First-principles data

Q: What does GGA-PBEsol give for CuIrS₂(11-20) surface (space group R-3m, No. 166) (10.7 Å thin film)?
A: The ionization energy is 5.2 eV.

Q: What does optB88-vdW give for a (11-20) film of SrHgO₂ (about 12 Å thick, with cadmium in place of the outermost mercury)?
A: The ionization energy is 4.3 eV.

Q: What does HSE give for ordered RbCl₀.₈I₀.₂(100) surface (space group I4/mmm, No. 139) (9.6 Å thin film)?
A: The ionization energy is 5.3 eV.

Q: What does HSE give for the (001) surface of Pb2SeTe (space group P4/nmm) (12.6 Å film)?
A: The ionization energy is 4.7 eV.